Calculated properties

Sn$_2$GeTa$_4$O$_{13}$ (P1), temperature: 300 / r²SCAN / mean lattice thermal conductivity with one isotope of each element at 300 K by the Boltzmann equation in r2SCAN: 2.31 W/(m K) / share of the heat-carrying phonons' scattering that is by four-phonon collisions at 300 K by the Boltzmann equation in r2SCAN: 8.1 % / free path beyond which half of the heat is carried at 300 K by the Boltzmann equation in r2SCAN: 32.8 nm